{"compound": "NbW", "space_group": "#227", "system": "(111) slab, 7.4 Å thick film", "method": "DFT-r2SCAN", "work function Φ [eV]": 3.43}
{"compound": "VCr", "space_group": "#65", "system": "(010) slab, 10.4 Å thick film", "method": "DFT-PBEsol", "work function Φ [eV]": 4.93}